DFT results

| compound | method | remark | hole barrier [eV] |
|---|---|---|---|
| largely disordered Ni₃Ti/amorphous HfO₂, interfacial oxygen 7 nm⁻² | r²SCAN with HSE06 band edges | a learned potential made the glass; doubtful | 3.524 |
| interface between amorphous Ba₀.₁Be₀.₉O and 4H-SiC | r²SCAN with hybrid band edges | a learned potential made the glass | 2.663 |
| largely disordered HfNi/amorphous HfO₂ | r²SCAN with HSE06 band edges | a learned potential made the glass; doubtful | 4.331 |
| crystalline Ir₃Ni/amorphous HfO₂, interfacial oxygen 2 nm⁻² | r²SCAN with HSE06 band edges | a learned potential made the glass; doubtful | 2.80 |
| interface between amorphous Ti₀.₉Al₀.₁O₁.₉₅ and GaN | r²SCAN with hybrid band edges | a learned potential made the glass | 0.929 |
| Re₃Y/amorphous HfO₂ | r²SCAN with HSE06 band edges | a learned potential made the glass; doubtful | 4.368 |
| interface between amorphous Al₀.₉B₀.₁O₀.₆N₀.₆ and GaN | r²SCAN with hybrid band edges | a learned potential made the glass | 0.039 |
| MoNb/amorphous HfO₂ | r²SCAN with HSE06 band edges | a learned potential made the glass; doubtful | 4.061 |